Computed values

SrSnP (P4/nmm, No. 129), (100)-oriented surface, film thickness 10.8 Å
functional: PBEsol
density of states within about 0.2 eV of the Fermi level: 0.331 states/eV per atom

CsCl-type RhIn (Pm3̄m, No. 221), (110)-oriented surface, film thickness 6.8 Å
functional: WC
density of states within about 0.2 eV of the Fermi level: 0.563 states/eV per atom

NaCl-type lanthanum antimonide, (110)-oriented surface, film thickness 6.8 Å
functional: r²SCAN
density of states within about 0.2 eV of the Fermi level: 0.452 states/eV per atom

MgAg3 (I4/mmm), (100) surface, 6.1 Å film
functional: PBEsol
density of states within about 0.2 eV of the Fermi level: 0.324 states/eV per atom

Ti2CTe2 (I4/mmm), sheet, 2 layers
functional: rVV10
density of states within about 0.2 eV of the Fermi level: 0.970 states/eV per atom

platinum, (111)-oriented surface, film thickness 20.6 Å
functional: PBEsol
density of states within about 0.2 eV of the Fermi level: 1.938 states/eV per atom

PdNi (P-3m1), (10-10) surface, 6.9 Å film
functional: LDA
density of states within about 0.2 eV of the Fermi level: 1.791 states/eV per atom
spin polarisation near the Fermi level: -69.94 %
largest spin moment on one atom: 0.814 μB

nickel arsenide, (112̄0) surface slab, ≈7-Å-thick layer
functional: PW91
density of states within about 0.2 eV of the Fermi level: 0.642 states/eV per atom